Calculated properties

* ordered GaSb0.75As0.25 (I-42m): r²SCAN+rVV10 shear modulus μ 37 GPa, Young's modulus E 93 GPa
* Ba3O5Ti (P4/ncc): r²SCAN+U shear modulus μ 36 GPa, Young's modulus E 88 GPa
* Na2LiSi2B6 (P-3m1): DFT-r2SCAN shear modulus μ 50 GPa, Young's modulus E 120 GPa
* ScHf3C3N (Pm-3m): DFT-r2SCAN shear modulus μ 185 GPa, Young's modulus E 439 GPa
* Si4Y3Zn4 (Immm): DFT-r2SCAN shear modulus μ 64 GPa, Young's modulus E 156 GPa
* Ge5O12Pb (P-31m): DFT-r2SCAN shear modulus μ 118 GPa, Young's modulus E 299 GPa
* Be3In2O18Si6 (P6/mcc): DFT-r2SCAN shear modulus μ 67 GPa, Young's modulus E 179 GPa
* Cs2S9Sc6 (P-31m): r²SCAN+rVV10 shear modulus μ 24 GPa, Young's modulus E 61 GPa